First-principles data

TiNb3B4 [Pmm2, No. 25]
functional: PET-OMat-S (machine-learned potential)
bulk modulus: 243 GPa

Mg5AgIn [P4/mmm, No. 123]
functional: DFT (r2SCAN)
bulk modulus: 48 GPa

Cs2CaZn2S4 [C2/m]
functional: PET-OMAD-S (machine-learned potential)
bulk modulus: 28 GPa

SrCu2SnSb2 [P-3m1, No. 164]
functional: DFT (PBEsol)
bulk modulus: 57 GPa

C16H4F6P2Te2 [P-1, No. 2]
functional: rVV10
bulk modulus: 14 GPa

Fe6GaSi [R-3m, No. 166]
functional: PET-OMat-S (machine-learned potential)
bulk modulus: 164 GPa

LaCdPO [R-3m, No. 166]
functional: MACE-MPA-0 (machine-learned potential)
bulk modulus: 94 GPa

CaLaGdCu6 [P6/mmm]
functional: DFT (PBEsol)
bulk modulus: 71 GPa

Co2FeNi6 [C2/m, No. 12]
functional: EAM (force field)
bulk modulus: 172 GPa

MgZn5S5Se [P3m1, No. 156]
functional: SevenNet-l3i5 (machine-learned potential)
bulk modulus: 65 GPa

Cs3Na3Bi2 [P3m1, No. 156]
functional: PET-OMAD-S (machine-learned potential)
bulk modulus: 9 GPa

Ti2InGe [P4/mmm, No. 123]
functional: DFT (r2SCAN)
bulk modulus: 115 GPa

K4ThO4 [C2/m, No. 12]
functional: DFT (r2SCAN)
bulk modulus: 31 GPa

MgScPt4Ge2 [Amm2, No. 38]
functional: PET-OMAD-S (machine-learned potential)
bulk modulus: 154 GPa

CsAgO [I4/mmm, No. 139], at the lattice parameters of CsAuO
functional: PET-OMAD-S (machine-learned potential)
bulk modulus: 27 GPa

Ni2CuAl4 [C2/m, No. 12]
functional: PET-OMat-S (machine-learned potential)
bulk modulus: 114 GPa

CoPtZnO4 [Imma]
functional: PET-OMat-S (machine-learned potential)
bulk modulus: 134 GPa

BeFe2Si [P4/mmm, No. 123]
functional: PET-OMat-S (machine-learned potential)
bulk modulus: 201 GPa

Pt3Pd4 [R3, No. 146], at the lattice parameters of Pt3Ni4
functional: DFT (PBEsol)
bulk modulus: 517 GPa

Ru4Co2NiAl7 [C2/m, No. 12]
functional: PET-OMat-S (machine-learned potential)
bulk modulus: 186 GPa

RbSr2BiO5 [Immm, No. 71]
functional: SevenNet-l3i5 (machine-learned potential)
bulk modulus: 73 GPa

TaNbCo3Ni3 [Amm2, No. 38]
functional: DFT (r2SCAN)
bulk modulus: 207 GPa

WCu4 [I4/m, No. 87]
functional: DFT (PBEsol)
bulk modulus: 201 GPa

Sc2PdSb3 [P-4m2]
functional: DFT (PBEsol)
bulk modulus: 88 GPa